Computed values

orthorhombic PtSi (space group #62), free-standing 1.12 nm thick (100) film, atomic layers: 16, termination: Si on Pt (both faces), unrelaxed first interlayer spacing: 0.96 Å, temperature: 300 K, current direction: [010] by PBEsol + non-self-consistent spin-orbit coupling on rescaled r²SCAN geometries (remark: not checked against measurements) => width-normalised ballistic conductance for a chemical potential shift of -0.2 eV 7.02 G₀/nm, width-normalised ballistic conductance for a chemical potential shift of -0.1 eV 6.25 G₀/nm, width-normalised ballistic conductance for a chemical potential shift of +0.1 eV 5.90 G₀/nm, width-normalised ballistic conductance for a chemical potential shift of +0.2 eV 5.32 G₀/nm
tetragonal Al3Ti (space group #139), free-standing 0.46 nm thick (112) film, D022 structure, 2 atomic layers, 300 K, current along [11-1] by r²SCAN (remark: not checked against measurements; magnetic here, unlike the bulk, perhaps spuriously; functionals differ widely on its moments) => width-normalised ballistic conductance for a chemical potential shift of -0.2 eV 1.58 G₀/nm, width-normalised ballistic conductance for a chemical potential shift of -0.1 eV 1.83 G₀/nm, width-normalised ballistic conductance for a chemical potential shift of +0.1 eV 2.57 G₀/nm, width-normalised ballistic conductance for a chemical potential shift of +0.2 eV 2.78 G₀/nm
cubic Al3Sc (space group #221), free-standing 1.02 nm thick (100) film, 5-atomic-layer slab, Al termination on both surfaces, 300 K, current ∥ [010] by r²SCAN (remark: not checked against measurements) => ballistic conductance per unit width 7.04 G₀/nm, G_ballistic/A 0.534 ×10¹⁵ S/m², ballistic conductance per unit area normalised by its bulk value 0.920, ratio of electrical conductivity to that of the bulk for a common constant relaxation time 0.841
CoSi (space group P213), free-standing 1.1 nm thick (100) film, 20 atomic layers, both faces Co/Si-terminated and cut 0.87 Å above the next Co/Si layer, with 5.2 H atoms/nm² adsorbed in an ordered layer on the top face, 300 K, current along the less conductive in-plane <100> axis by RPBE on rescaled r²SCAN geometries (remark: not checked against measurements; functionals differ widely on its moments) => width-normalised ballistic conductance for a chemical potential shift of -0.2 eV 3.30 G₀/nm, width-normalised ballistic conductance for a chemical potential shift of -0.1 eV 2.92 G₀/nm, width-normalised ballistic conductance for a chemical potential shift of +0.1 eV 3.58 G₀/nm, width-normalised ballistic conductance for a chemical potential shift of +0.2 eV 3.29 G₀/nm
cubic Cu (space group #225), free-standing 0.62 nm thick (111) film, 3 layers of atoms, upper face decorated with ordered nitrogen adatoms (9 nm⁻²), J ∥ [10-1], T = 300 K by RPBE on rescaled r²SCAN geometries (remark: not checked against measurements) => ballistic conductance per unit width 5.30 G₀/nm, G_ballistic/A 0.645 ×10¹⁵ S/m², ballistic conductance per unit area normalised by its bulk value 0.577, ratio of electrical conductivity to that of the bulk for a common constant relaxation time 0.301, fraction of the adsorbate-free film's ballistic conductance along the same lattice direction 0.532
cubic Ta (space group #229), free-standing 0.5 nm thick (100) film, 3 monolayers, 300 K, transport along [001] by r²SCAN (remark: not checked against measurements) => width-normalised ballistic conductance for a chemical potential shift of -0.2 eV 8.26 G₀/nm, width-normalised ballistic conductance for a chemical potential shift of -0.1 eV 7.84 G₀/nm, width-normalised ballistic conductance for a chemical potential shift of +0.1 eV 5.99 G₀/nm, width-normalised ballistic conductance for a chemical potential shift of +0.2 eV 4.37 G₀/nm
RhAl (space group Pm-3m), free-standing 0.63 nm thick (110) film, 3 atomic layers, with 8 Cl atoms/nm² adsorbed in an ordered layer on the top face, 300 K, current along [1-10] by r²SCAN (remark: not checked against measurements; the adsorbed atoms are so close that they probably repel and overlap) => width-normalised ballistic conductance for a chemical potential shift of -0.2 eV 2.66 G₀/nm, width-normalised ballistic conductance for a chemical potential shift of -0.1 eV 3.19 G₀/nm, width-normalised ballistic conductance for a chemical potential shift of +0.1 eV 3.28 G₀/nm, width-normalised ballistic conductance for a chemical potential shift of +0.2 eV 2.93 G₀/nm
IrAl (space group Pm-3m), free-standing 0.64 nm thick (110) film, 3 atomic layers, with 7.9 F atoms/nm² adsorbed in an ordered layer on the top face, 300 K, current along [1-10] by PBEsol + non-self-consistent spin-orbit coupling on rescaled r²SCAN geometries (remark: not checked against measurements) => ballistic conductance per unit width 3.66 G₀/nm, G_ballistic/A 0.447 ×10¹⁵ S/m², ballistic conductance per unit area normalised by its bulk value 1.46, ratio of electrical conductivity to that of the bulk for a common constant relaxation time 0.986, fraction of the adsorbate-free film's ballistic conductance along the same lattice direction 0.715
orthorhombic RhSi (space group #62), free-standing 0.32 nm thick (001) film, atomic layers: 4, termination: Si on Rh (both faces), unrelaxed first interlayer spacing: 0.93 Å, temperature: 300 K, current direction: [100] by RPBE on rescaled r²SCAN geometries (remark: not checked against measurements; the relaxation wasn't fully converged; functionals differ widely on its moments) => width-normalised ballistic conductance for a chemical potential shift of -0.2 eV 2.75 G₀/nm, width-normalised ballistic conductance for a chemical potential shift of -0.1 eV 3.35 G₀/nm, width-normalised ballistic conductance for a chemical potential shift of +0.1 eV 4.05 G₀/nm, width-normalised ballistic conductance for a chemical potential shift of +0.2 eV 3.89 G₀/nm
cubic Ag (space group #225), free-standing 0.95 nm thick (111) film, 4 monolayers, 300 K, transport along [10-1] by PBEsol + non-self-consistent spin-orbit coupling on rescaled r²SCAN geometries (remark: not checked against measurements) => ballistic conductance per unit width 11.6 G₀/nm, G_ballistic/A 0.959 ×10¹⁵ S/m², ballistic conductance per unit area normalised by its bulk value 1.04, ratio of electrical conductivity to that of the bulk for a common constant relaxation time 0.983
CoSi2 (space group Fm-3m), free-standing 1.53 nm thick (111) film, 15 atomic layers, both faces Si-terminated and cut 0.77 Å above the next Co layer, 300 K, current along [10-1] by PBEsol on rescaled r²SCAN geometries (remark: not checked against measurements) => ballistic conductance per unit width 15.4 G₀/nm, G_ballistic/A 0.776 ×10¹⁵ S/m², ballistic conductance per unit area normalised by its bulk value 0.965, ratio of electrical conductivity to that of the bulk for a common constant relaxation time 0.794
hexagonal MoP (space group #187), free-standing 0.56 nm thick (10-10) film, 4 atomic layers thick, inequivalent surfaces, P termination on top, current in the [0001] direction at 300 K by PBEsol on rescaled r²SCAN geometries (remark: not checked against measurements) => ballistic conductance per unit width 4.88 G₀/nm, G_ballistic/A 0.679 ×10¹⁵ S/m², ballistic conductance per unit area normalised by its bulk value 0.895, ratio of electrical conductivity to that of the bulk for a common constant relaxation time 0.564